Calculated properties

compound	space group	system	functional	computed VBM–CBM gap [eV]
ordered BaGe₀.₅Si₀.₅N₂	I-4	-	HSE06	3.57
Li₃Au	Fm-3m	-	HSE06	0.00
ordered PbCdS₁.₅Te₀.₅	Pm	+3% uniaxial strain along [010]	HISS	1.97
In4AsP3	Pm-3m	+1% uniaxial strain along [110]	HSE06	0.00